Calculated properties

crystal & case & method & remark & solute trapping energy at the most stable trap site relative to an interstitial site in bulk Ir, negative if trapped [eV] \\
\hline
C at the Σ5 (001) twist grain boundary in fcc Ir & one impurity atom per 0.74 nm² & r²SCAN & this method missed its lab check & -1.10 \\